DFT results

* Ti(OiPr)4 adsorbed on bare Ir(111), coverage 0.63 per nm², intact: vdW-DF2 (remark: the same calculation in r2SCAN+rVV10 missed its lab check) adsorption energy, defined as E(adsorbate/surface) − E(surface) − E(free adsorbate) -1.32 eV
* bare TiN(100) surface, reaction Ru(EtCp)2 → C14H17Ru* + H* (by C-H scission, on the surface's metal atoms; Ru(EtCp)2 = bis(ethylcyclopentadienyl)ruthenium) at a full inhibitor layer of butanal (bound by butanal → C4H7O* + ½ H2; 5.6 per nm²), less one molecule per cell,, 1.78 nm² cell: r2SCAN+rVV10 (remark: an unconfirmed saddle) q$_{B}$(reacting C, TS) from Bader charge analysis -0.29 e, q$_{B}$(reacting H, TS) from Bader charge analysis -0.19 e
* amorphous InGaZnO4, O atom (bonded to 2 In and 1 Ga; 3.68 Å from the defect) at interstitial H (charge +1; as a hydroxyl; nearest metals Zn at 2.2 Å, In at 2.6 Å, Ga at 2.7 Å, In at 2.8 Å and Ga at 2.9 Å): HSE06 on r2SCAN geometries (remark: such values missed their lab check; a learned potential made the glass) ¹⁷O QCC (C_Q) 4.53 MHz
* zb-GaN:O (12.5% of anion sites) with compensating cation vacancies (4.17% of cation sites), stress-free, Ga46N42O6 cell: r²SCAN (remark: not checked against measurements) a-axis lattice constant 4.495 angstrom
* amorphous In-Ga-Zn oxide (In:Ga:Zn = 1:1:2), O atom (bonded to 2 Ga and 1 Zn; 3.12 Å from the defect) (the higher in coupling of 2 such) at an O vacancy (charge +2; the missing O was bonded to 1 In and 2 Ga; nearest metals In at 2.2 Å, Ga at 3.0 Å, Ga at 3.0 Å, Zn at 3.1 Å and Ga at 3.4 Å): LAK on r2SCAN geometries (remark: such values missed their lab check; a learned potential made the glass) ¹⁷O QCC (C_Q) 3.87 MHz
* amorphous In2O3, In atom (neighbours O at 2.12, 2.18, 2.21 and 2.21 Å; H at 1.80 Å; nearest metal In at 3.26 Å; 1.8 Å from the defect) at an O vacancy holding one H (charge 0; as H on metal; the missing O was bonded to 3 In; nearest metals In at 2.1 Å, In at 2.5 Å, In at 2.5 Å, In at 3.3 Å and In at 3.6 Å): HSE06 on r2SCAN geometries (remark: not checked against measurements; a learned potential made the glass; it may ionize in a larger cell; this method's Ga and In couplings were 30 to 70% too small in two measured radicals; the isotropic part lacks core polarization; this form is never the stable one in HSE06) ¹¹⁵In isotropic hyperfine coupling constant 426 MHz, ¹¹⁵In hyperfine coupling tensor principal component (smallest in magnitude) 409 MHz, ¹¹⁵In A-tensor principal value (middle by absolute value) 409 MHz, ¹¹⁵In A-tensor principal value (largest by absolute value) 459 MHz
* SiH$_{2}$Cl$_{2}$* on the Si-terminated RhSi(011) surface (MnP structure type, axes b < a < c): optB88-vdW//rev-vdW-DF2 (remark: the same calculation in rev-vdW-DF2 missed its lab check on binding energies; some starts fell apart, so it may be short-lived) Gibbs adsorption energy within the harmonic approximation at 200 °C and 10 Pa 0.61 eV, Gibbs adsorption energy within the harmonic approximation at 300 °C and 10 Pa 0.84 eV, Gibbs adsorption energy within the harmonic approximation at 400 °C and 10 Pa 1.06 eV
* Si$_{0.5}$Ge$_{0.5}$(100)(2×1) surface with one hydrogen atom bonded to each end of every dimer, surface Ge atom (bonded to 2 H and 2 Ge; 0.1 Å above the adsorbate-free surface's top heavy atom) beside intact adsorbed O3, coverage 0.82 per nm²: r2SCAN on r2SCAN+rVV10 geometries (remark: one random arrangement of the alloy; at best metastable, as a reacted form is lower; a bond of the surface opens) net Bader charge of the germanium atom in the ground state 0.59 e, q$_{Bader}$(Ge) with the core hole (hole charge included) 0.40 e
* surface reaction cyclo[CH$_{2}$CHCHCHCH$_{2}$CHCHCH](ads) → cyclo[CCHCH$_{2}$CHCHCHCH$_{2}$CH](ads) + H(ads) on Rh(111): RPBE//rev-vdW-DF2 (remark: not checked against measurements) ΔE$_{rxn}$ (species adsorbed separately) 0.11 eV
* amorphous HfO$_{2}$ with 6.7×10¹⁴ OH/cm², methoxo(methyl)bis(methylcyclopentadienyl)hafnium adsorbed on a full inhibitor layer of butanethiol (bound by BuSH + OH* → C4H9S* + H2O; 3.3 per nm²), less one molecule per cell,, 1.19 nm² cell: transition-state theory on ωB97M-V//r2SCAN+rVV10 (remark: not checked against measurements; one patch of a glass that a learned potential made; with estimated vibrations) Arrhenius E$_{des}$ for intact molecular desorption at 250 °C 0.97 eV, log10 of the rate coefficient for molecular desorption in s⁻¹ at 150 °C 7.2, log10 of the rate coefficient for molecular desorption in s⁻¹ at 250 °C 9.4, log10 of the rate coefficient for molecular desorption in s⁻¹ at 350 °C 10.9
* corundum (alumina), Zr-H pair (Zr$_{Al}$–H$_{i}$), charge 0: r²SCAN ⟨q$_{Bader}$⟩ over 3 O atoms at 1.9 Å from the defect centre -1.56 e, Bader charge of one Al atom 2.7 Å from the defect center 2.51 e, ⟨q$_{Bader}$⟩ over 3 O atoms at 2.7 Å from the defect centre -1.67 e, ⟨q$_{Bader}$⟩ over 3 O atoms at 2.9 Å from the defect centre -1.61 e, Bader charge of one Al atom 2.9 Å from the defect center 2.51 e, ⟨q$_{Bader}$⟩ over 3 Al atoms at 3.0 Å from the defect centre 2.51 e
* hexagonal lanthanum oxide, N-H pair (N$_{O}$–H$_{i}$), charge 0, on the O site with 6 La at 2.73 Å, atom: N with 1 H at 1.02 Å, 6 La at 2.68 to 2.88 Å and 6 O at 3.11 to 3.18 Å, part of the defect: PBEsol ΔSCF on r2SCAN geometries (remark: such values missed their lab check) N 1s core-level shift with respect to N_O in the -1 charge state 1.42 eV